Calculated properties

According to DFT (r2SCAN), the (10-10) surface of HfTa2C3 in P-3m1 (11.1 Å film) has a density of states within about 0.2 eV of the Fermi energy of 0.269 states/eV per atom. At the hybrid DFT (HSE06) level, a neutral mercury vacancy (site 1 of 2) in Hg2CdSe3 in P3m1 (24-atom supercell) (remark: doubtful) shows a computed widest gap in the density of states around E_F of 0.624 eV, a M_tot per cell of 0.500 μB and a highest spin moment of any atom of 0.143 μB.